Computed values

[r²SCAN-L] La4PdAg3 [No. 123], point defect Cd_Pd, substituted fraction x = 1/4: density of states N(E) averaged over approximately E_F ± 0.4 eV = 0.986 states/eV per atom
[r²SCAN+D4] SbS2, 2D slab: ionization energy = 4.99 eV